orthorhombic C4H6I2N2Zn [Cmcm], P = 1 GPa by r2SCAN+D3(BJ) => lowest optical phonon at the zone centre (negative if imaginary) -195.1 cm⁻¹
orthorhombic Mg4N2Se [Cmcm] by PET-OMat-S (machine-learned potential) => lowest optical phonon at the zone centre (negative if imaginary) 99.82 cm⁻¹